First-principles data

Crystal, Space group, Functional, Energy above the ground-state hull [meV atom⁻¹], Cohesive energy E_c [eV per atom], D_calc [g/cc], SOC-corrected formation energy [eV per atom]
K₃AuH₂, "P2₁/m, no. 11", r2SCAN+rVV10, 87, 2.09, 3.32, -0.188